DFT results

| Crystal | Space group | Case | Functional | Remark | Result |
|---|---|---|---|---|---|
| an extra Ca atom in hydrogenated amorphous silicon carbonitride (SiCN:H) with 39% H | - | charge +1, Fermi level at mid-gap, mean over cells' lowest sites | r²SCAN | not checked against measurements; the glass is a bond-switching model; charge or spin leaves the guest in some cells; the glass settled further in some cells | formation energy with μ_Ca = E(bulk Ca) 0.16 eV; E_sol (ref. free Ca atom) -1.94 eV |
| amorphous mixed oxide of indium, gallium and zinc in the atomic proportions 3:2:1 | - | O atom (bonded to 3 In and 1 Ga at 1.87 to 2.29 Å), defect-free, melt-quenched sample 2 | r²SCAN | such values missed their lab check; a learned potential made the glass | ¹⁷O quadrupole coupling constant (C_Q) 2.26 MHz; quadrupolar asymmetry parameter ηQ 0.54 |
| gaseous Zr(NEtMe)4 | - | name: tetrakis(ethylmethylamido)zirconium (TEMAZ) | ωB97M-V//ωB97X-D3(BJ) | more diffuse functions might bind the anion more; the ion is at best metastable | zirconium 4d content of the orbital containing the added electron in the relaxed negative ion 81 %; zirconium 5s content of the orbital containing the added electron in the relaxed negative ion 7 %; root-mean-square radius of the excess electron's orbital at the optimized anion geometry 1.8 Å |
| MoSi2 | I4/mmm | randomly placed P atoms on Si sites, defect-to-lattice-site ratio 12.2:100, corresponding to 18% of the silicon positions | PBEsol | - | smallest nearest-neighbour separation between phosphorus atoms 2.62 Å; minimum P–Mo nearest-neighbor distance 2.51 Å; minimum P–Si nearest-neighbor distance 2.56 Å; smallest nearest-neighbour separation between molybdenum atoms 3.10 Å; minimum Mo–Si nearest-neighbor distance 2.56 Å; smallest nearest-neighbour separation between silicon atoms 2.55 Å |
| Si(100)-(2×1), with one H on each dimer atom | - | surface Si atom (bonded to H and 3 Si; level with the surface's top heavy atom; one of 8 alike) | HSE06 ΔSCF on r2SCAN+rVV10 geometries | - | Si 2p3/2 core-electron binding energy (CEBE) relative to vacuum after calibration to a single measured line 104.18 eV; Si 2p3/2 chemical shift referenced to the substrate's own Si 2p3/2 line 0.27 eV |
| low-density non-crystalline InGaZnO4 (mass density 5.53 g/cm³) | - | O atom (of a hydroxyl; neighbours Ga at 2.09 Å (which has 5 O), In at 2.32 Å (5 O), In at 2.49 Å (6 O); H at 0.982 Å; 0.98 Å from the defect) at interstitial H (charge -1; as a hydroxyl; nearest metals Ga at 2.6 Å, Ga at 2.7 Å, Zn at 2.8 Å, In at 2.9 Å and In at 3.0 Å) | HSE06 on r2SCAN geometries | such values missed their lab check; a learned potential made the glass; metals trap two of the electrons, and in HSE06 such forms are almost never as stable as charge +1; includes a lasting rearrangement of the glass | ¹⁷O quadrupole coupling constant (C_Q) -5.34 MHz; quadrupolar asymmetry parameter ηQ 0.12 |
| As substituting for one Mo atom 2.3 Å beneath the stepped Mo(321) surface | - | - | rev-vdW-DF2 | this method missed its lab check on pure metals | E_subst for As replacing Mo, with μ(As) = E(AsH3, gas) − (3/2)E(H2, gas) and μ(Mo) = E(solid Mo) per atom -0.24 eV; ΔE_seg (this site minus the equivalent site at 4.0 Å depth) 0.12 eV |
| fcc Al(100) with 15.7 × 10¹⁴ O atoms/cm², randomly deposited and annealed | - | averaged over 2 independent structures, in-plane cell area 128 Å² | LAK + Boltzmann transport | the same calculation in r2SCAN missed its lab check | diffusivity of surface scattering, 1 - p (0 if perfectly specular) 0.635; Δρ·d per surface, thick-film limit 7.36 μΩ cm nm |
| formation of SiH3SiH2* and HBr* from Si2H6* and Br* on the Si-terminated (021) surface of C49-TiSi2 (lattice constants a < c < b) | - | - | optB88-vdW//rev-vdW-DF2 | the same calculation in rev-vdW-DF2 missed its lab check; probably too high; only an estimate, as no saddle converged | reaction barrier referenced to the separately adsorbed reactants 0.72 eV |
| single-silanol-terminated (101) surface of α-cristobalite SiO2 with a hydroxyl density of 4.9 nm⁻² | - | etch step (*O)2ZrF2 + H2O(g) → (*O)ZrF2(OH)···*OH (H2O adding across the Zr-O back bond; once the site has reacted with 1 HF; Zr in place of the reacting Si atom; the site also has a dative bond to *OH), in-plane cell area of 1.63 nm² | HSE06-D3(BJ)//r2SCAN+rVV10 | - | calculated Eg of the thin slab before reaction, surface states included 7.48 eV; slab HOMO energy vs. vacuum before the reaction step -9.22 eV; vacuum-aligned LUMO level of the starting slab -1.73 eV; calculated E_gap (thin slab, incl. surface states, TS) 7.32 eV; calculated bandgap of the thin slab with surface states in the adsorbed-product configuration 7.37 eV |
| perovskite-type GdScO3 | - | (001) film, +1% epitaxial strain, P21/m structure, pseudocubic cell with a ≤ b | LDA | the same calculation in PBEsol on the r2SCAN+rVV10 structure missed its lab check | optical dielectric constant ε_opt (E ∥ a) 4.94; ε∞ along b 4.68; clamped-ion dielectric constant in the c direction 4.94 |
| Sr single atom on pristine 1H-phase MoSe2 monolayer, free-standing | - | at the first-order saddle point of the penetration path | r2SCAN+rVV10 | - | magnitude of z relative to the sheet midplane 0.00 Å; net Bader charge of Sr 1.17 e; Hirshfeld magnetic moment of Sr 0.00 μ_B; M_tot 0 μ_B; shortest strontium–molybdenum distance 2.44 Å; shortest strontium–selenium distance 2.68 Å |
| gaseous PCl2Br | - | name: bromodichlorophosphine | ωB97M-V//ωB97X-D3(BJ) | - | first vertical ionization energy 10.20 eV |
| amorphous mixed oxide of indium, gallium and zinc in the atomic proportions 5:1:6 | - | In atom (bonded to 5 O; 3.95 Å from the defect) at an O vacancy holding one H (charge +1; as H on metal; the missing O was bonded to 2 In and 2 Zn; nearest metals Zn at 2.0 Å, In at 2.3 Å, Zn at 2.4 Å, In at 2.5 Å and Zn at 2.9 Å) | r²SCAN | not checked against measurements; a learned potential made the glass; without the cell's charged background, about 0.2 eV higher per unit of positive charge; with the core hole its sign may differ | ΔEB(In 1s, initial state) with respect to the pristine-film In average -0.32 eV; ΔEB(In 1s, initial state) with respect to the same site in the defect-free cell 0.05 eV |
| rearranged form of bare β-Ga2O3(010), after replacing 10.2 O per nm² by S | - | reaction O(surface) + H2S(g) → S(surface) + H2O(g), cell area 1.37 nm² | RPBE//r2SCAN+rVV10 | not checked against measurements; a rebuilt layer, which a real surface needn't reach | average reaction energy from zero to this coverage -0.48 eV; mean ΔE_rxn from 7.3 nm⁻² up to this coverage 0.02 eV |
| Mg and Ge co-doped wurtzite AlN (8.33% and 8.33% of cation sites, respectively) | - | zero stress, one Al40Mg4Ge4N48 special quasirandom structure (SQS), single-domain | r2SCAN+rVV10 | - | e33^clamped-ion -0.43 C m⁻²; internal-strain term of e33 1.89 C m⁻²; clamped-ion elastic constant C33 461 GPa |
| the reaction CH3CH2OH* → CH3CH2O* + H* on Ru(0001) precovered with 1.9 (EtCp) per nm² | - | 1.59 nm² cell | harmonic transition-state theory on rev-vdW-DF2 | this method missed its lab check on clean surfaces' barriers | log10 of the forward rate coefficient in s⁻¹ at 200 °C 8.9; log10 of the forward rate coefficient in s⁻¹ at 300 °C 9.6; log10 of the forward rate coefficient in s⁻¹ at 400 °C 10.2; log10(k_rev/s⁻¹) at 300 °C, per site at unit coverages 2.1 |
| Ni2Al3 | P-3m1 | randomly placed interstitial O atoms, c = 12.0/100 per lattice site, initialized at the position found in a DFT site search | PBEsol | the interstitials may not be on their most stable site; many interstitials left their starting site; not fully relaxed | typical O–O nearest-neighbor distance 2.72 Å; typical interatomic distance from oxygen to the closest nickel atom 1.97 Å; typical interatomic distance from oxygen to the closest aluminum atom 1.81 Å; typical Ni–Ni nearest-neighbor distance 2.62 Å; typical interatomic distance from nickel to the closest aluminum atom 2.37 Å; typical Al–Al nearest-neighbor distance 2.74 Å |
| amorphous SiO2 between TiN(001) electrodes with 1.7 more O per nm² | - | Si atom (bonded to 1 H at 1.58 Å, 4 O at 1.71 to 1.89 Å and 1 N at 1.94 Å; bonded to the added H; 2.1 Å into the amorphous SiO2 from the electrode's outer plane) at interstitial H (2.0 Å into the amorphous SiO2 from the electrode's outer plane) in a stack | r²SCAN | one small model of the interface | ground-state net Bader charge on the silicon atom 3.23 e; increase in electron population on the core-hole atom from states within about 1 eV of the Fermi energy 0.08 |
| loss of one H atom from adsorbed CH3C(CH3)CH3 to the N/Ti-terminated TiN(100) surface, leaving CH3C(CH2)CH3* and H* | - | - | RPBE//rev-vdW-DF2 | not checked against measurements | energy change of the surface reaction, each species adsorbed on its own 0.56 eV |
| bare anatase TiO2(001) | - | etch step *Ti + *OH + HF(g) → *Ti-F + H2O(g) (HF turning OH into H2O; once the site has reacted with 1 HF), cell area 1.28 nm² | r2SCAN+rVV10 | not checked against measurements; a barrierless path may exist; a better way to the gas may need less; a higher saddle may lie on the way; no saddle was found | transition-state energy relative to the initial state of the path 1.78 eV |
| clean monoclinic HfO2(-111) surface | - | W atom (bonded to 6 F, and to O of the surface) of intact adsorbed WF6, at a coverage of 0.76/nm² | PBEsol ΔSCF on r2SCAN+rVV10 geometries | its lab check passed, but had no case like this; its calibration, in a metal, may not carry over; at best metastable, as a reacted form is lower; less sure, as electrons probably drifted into a level that the hole pulls down; functionals disagree widely; less sure for a transition metal in a compound | W 4f7/2 binding energy (referenced to the vacuum level of the adsorbate-free surface, calibrated to one measured line) 41.98 eV |
| the gas-phase dissociation CoCp(CO)(NH3) → CoCp(CO) + NH3 | - | - | PBE0-D3(BJ)//ωB97X-D3(BJ) | not checked against measurements; the double hybrid and the other functionals disagree; a ground state's spin is unsure | bond dissociation energy at 0 K 0.52 eV |
| bond cleavage in gaseous AlCl2(NSi2H6)⁻ yielding AlCl(NSi2H6)⁻ and a neutral Cl atom | - | - | ωB97M-V//ωB97X-D3(BJ) | not checked against measurements | energy of dissociation at 0 K 3.88 eV |